Calculated properties

rev-vdW-DF2 run on conversion of surface-bound MoCl₄ and BH₂ into surface-bound MoCl₃ and BH₂Cl on Mo(110) (remark: this method missed its lab check; only an estimate, as no saddle converged; the top lies below the separated reactants or products) finished: ΔE‡ from the separately adsorbed reactants = 1.09 eV